Calculated properties

TiV2 [P-3m1]; r2SCAN+rVV10; D_calc: 5.55 g/cm^3; energy relative to competing phases: 29 meV per atom; atomization energy per atom: 4.91 eV/atom; DOS at E_F: 1.20 per eV per atom
Bi8Te [Pnma], wavelength: 633, thickness: 10; r2SCAN+rVV10; volume-normalized absorption cross-section of a small spherical particle in water, averaged over λ = 400–700 nm: 7.1 μm² per μm³; volume-normalized absorption cross-section of a small spherical particle in water, averaged over λ = 700–1350 nm: 1.7 μm² per μm³; mean imaginary relative permittivity ε″ due to interband transitions in the 800–2500 nm range: 71.4